First-principles data

* gas-phase ion-pair formation e⁻ + GaCl3(thf) → GaCl2(thf)⁺ + Cl⁻ + e⁻, thf: tetrahydrofuran: ωB97M-V//ωB97X-D3(BJ) (remark: not checked against measurements) thermochemical reaction threshold ΔE(0 K) 7.21 eV